DFT results

- U2W (I4/mmm, No. 139): MACE-MPA-0 (machine-learned potential) ΔE_f 0.21 eV/atom
- SrZrTi2O7 (C2): HSE06 hybrid DFT ΔE_f -3.35 eV/atom
- C6H9N3O2 (P21): rVV10 ΔE_f -0.36 eV/atom
- TaWIrNi5 (Amm2, No. 38): RPA@r2SCAN ΔE_f -0.22 eV/atom
- Ru4CoPt3Al8 (I4/mmm, No. 139): r2SCAN meta-GGA ΔE_f -0.95 eV/atom
- Hg2Ge2PAs3 (Pc, No. 7): r2SCAN meta-GGA ΔE_f 0.00 eV/atom
- Sc3As2Se (C2/m, No. 12), C2/m ordered phase: MACE-MPA-0 (machine-learned potential) ΔE_f -1.50 eV/atom
- MgPb2Zn3Te6 (Pmm2, No. 25): DFT-LDA (remark: doubtful: it includes the strain energy of another functional's geometry) ΔE_f -0.28 eV/atom
- LiMgPt3Si (R3m, No. 160): PET-OMAD-S (machine-learned potential) ΔE_f -0.78 eV/atom
- Sc2TaNbO8 (P2, No. 3): DFT (PBEsol) ΔE_f -3.21 eV/atom
- Hf2RuPdBi2 (I-42d): AM05 (remark: doubtful: it includes the strain energy of another functional's geometry) ΔE_f -0.38 eV/atom
- NbIrSi (Pnma, No. 62): rSCAN (remark: doubtful: it includes the strain energy of another functional's geometry) ΔE_f -0.92 eV/atom
- Zr2Ti2IrCu (P4/mmm, No. 123): PET-MAD-S 1.6 (machine-learned potential) ΔE_f -0.43 eV/atom
- RhRu7 (Fm-3m, No. 225): RPA@PBEsol (remark: doubtful: it includes the strain energy of another functional's geometry) ΔE_f 0.07 eV/atom
- NiAg2Mn2O6 (R-3, No. 148): HSE06 hybrid DFT (remark: not the ground state) ΔE_f -1.20 eV/atom
- Mo3C (Pnma, No. 62): DFT-LDA (remark: doubtful: it includes the strain energy of another functional's geometry) ΔE_f -0.03 eV/atom